Simulation summary

Calculations on MeNH2 adsorbed on bare Ir(111) (intact molecule, surface coverage 0.98 nm^-2) with vdW-DF2 (remark: the same calculation in r2SCAN+rVV10 missed its lab check) yield a ΔE_ads (negative means binding) of -1.11 eV.
Calculations on W on Al's site in Ni2Al3 in P-3m1 (the 2d Al site) with LAK + defect scattering theory (remark: not checked against measurements) yield a direction-averaged residual resistivity per atomic percent in the dilute limit of 36.4 μΩ cm per at.%.
Calculations on HF-adsorbed β-Si3N4(10-10) (4.5 molecules/nm², initially bare) (surface unit cell of 1.32 nm²) with RPBE//r²SCAN+rVV10 (remark: a rebuilt layer, which a real surface needn't reach) yield a vacuum level shift relative to the unmodified surface, referenced to the electrostatic potential deep in the slab of -0.30 eV.
With harmonic transition-state theory on r²SCAN+rVV10//rev-vdW-DF2, we obtain for WOCl* → WCl* + O* on W(110) (remark: the same calculation in rev-vdW-DF2 missed its lab check on barriers) a log10 of the rate constant of the forward reaction in s⁻¹ at 200 °C of 3.9, a log10 of the rate constant of the forward reaction in s⁻¹ at 300 °C of 5.6, a log10 of the rate constant of the forward reaction in s⁻¹ at 400 °C of 6.7 and a log10 of the reverse rate constant in s⁻¹ at 300 °C, per site at unit coverages of 4.2.
Calculations on the vapor-phase elimination of atomic Cl from NiCl2(OH2) to give NiCl(OH2) with B2GP-PLYP-D3(BJ)//ωB97X-D3(BJ) (remark: not checked against measurements) yield a bond cleavage energy at 0 K of 2.85 eV.
With B2GP-PLYP-D3(BJ)//ωB97X-D3(BJ), we obtain for the gas-phase dissociative ionization e⁻ + SeCl(OiPr) → Se(OiPr) + Cl⁺ + 2 e⁻ (remark: not checked against measurements) a thermochemical threshold E_th(0 K) of 15.44 eV.
Calculations on gaseous MoS2⁻ (quartet, anion of: molybdenum disulfide) with ωB97M-V//ωB97X-D3(BJ) (remark: the doublet is spin-contaminated, so the true gap may differ much) yield a ΔE_el(quartet → doublet) of 0.57 eV.
With PBE0-D3(BJ) on r²SCAN+rVV10 geometries, we obtain for one triplet O2 molecule in HfSiO4 with an amorphous structure (bottleneck of one supercell, Hf2Si6O8 ring, centered 1.45 Å from the nearest atom of the pristine host, shortest guest–host distance 2.42 Å for O···O) (remark: not checked against measurements; a learned potential made the glass; bonds of the glass change; the search can miss sites where the gas takes an electron or reacts) a permeation barrier (highest point on the lowest-barrier path through the glass, relative to the free gas) of 0.98 eV and a diffusion barrier (highest point on the lowest-barrier path through the glass, relative to the lowest-energy site) of 1.22 eV.
With HSE06 on r²SCAN geometries, we obtain for ZnO:Ge (P63mc, [Ge] = 2.6×10²¹ cm⁻³, 6.25% of Zn sites) (neutral dopants on a regular lattice, r2SCAN cell of the dopant-free crystal, SOC off) (remark: not checked against measurements) a folding-corrected conduction band slope dE/dk relative to the undoped band's, at the energy one electron per dopant would fill up to of 0.85, an unfolded conduction band (CB) weight at the Fermi level for an electron density equal to the dopant density of 63 %, a Ge-projected weight of the conduction band at the E_F expected for one electron per dopant of 9.1 % and a projected weight of the undoped conduction band on the atom to be replaced, at the level one electron per dopant would reach of 2.7 %.
Calculations on the gas-phase reaction CH2CHI → CH2CH + I with ωB97M(2)//PBE0-D3(BJ) yield an enthalpy of reaction at 298 K of 271.4 kJ/mol.
Calculations on In filling a single Rh vacancy 3.3 Å beneath the MnP-type RhSi(011) surface with Si termination (lattice constants ordered b < a < c) with r²SCAN+rVV10 on rescaled rev-vdW-DF2 geometries (remark: the same calculation in rev-vdW-DF2 missed its lab check on pure metals; a whole plane shifted sideways, so it may depend on the slab's size) yield a substitution energy E_sub with InH3 gas minus 3/2 H2 as the In reservoir and solid Rh as the Rh reservoir of 0.64 eV.
Calculations on gaseous GaMe(iBu) (name: isobutyl(methyl)gallium) with ωB97X-D3(BJ) yield a net atomic charge of gallium in the Hirshfeld scheme of 0.31 e, a Hirshfeld charge on the CH₃ ligand of -0.17 e, a Hirshfeld charge on the isobutyl ligand of -0.14 e, a Hirshfeld spin density on Ga of 0.70, a spin population on the CH₃ ligand from Hirshfeld analysis of 0.12 and a Hirshfeld spin population on the isobutyl ligand of 0.18.